Calculated properties

We ran optB88-vdW+U on Mo substituting for Si in BaSiP2O8 (C2/m) (1 in 4) and found that its total spin moment per cell is 2 μ_B and its highest spin moment of any atom is 1.778 μ_B.